Simulation summary

* Pt7LiCu4 [Pmm2], on the lattice of Ni7LiCu4: r²SCAN theoretical band gap 0.00 eV
* La2AlLuO6 [Pm], +1% uniaxial strain along [001]: HSE06@PBE theoretical band gap 4.99 eV
* MnNi7 [P-6m2]: r²SCAN theoretical band gap 0.00 eV
* Ge4Se3Te [Pm], -0.8% uniaxial strain along [010]: GW (G0W0 from r²SCAN) theoretical band gap 1.03 eV